Computed values

formula; system; functional; remark; total electron ionization cross section at 8 eV [Å²]; total electron ionization cross section at 10 eV [Å²]; total electron ionization cross section at 12 eV [Å²]; total electron ionization cross section at 15 eV [Å²]; total electron ionization cross section at 20 eV [Å²]; total electron ionization cross section at 30 eV [Å²]
gaseous W(NH2); name: amidotungsten; binary-encounter-Bethe (BEB) theory on G0W0 levels//ωB97X-D3(BJ); "not checked against measurements; a ground state's spin is unsure"; 0.597; 2.05; 3.38; 5.08; 7.22; 9.50
gaseous Cr(CO)5(NH3); name: amminepentacarbonylchromium; binary-encounter-Bethe (BEB) theory on Hartree-Fock orbitals with an ωB97M-V threshold; "not checked against measurements; its ionization threshold is unsure"; 0.171; 0.829; 1.48; 2.31; 4.90; 11.0
gaseous HfCp2Br; name: bromobis(cyclopentadienyl)hafnium; binary-encounter-Bethe (BEB) theory on G0W0 levels//ωB97X-D3(BJ); not checked against measurements; 0.549; 1.58; 4.14; 8.49; 15.8; 25.8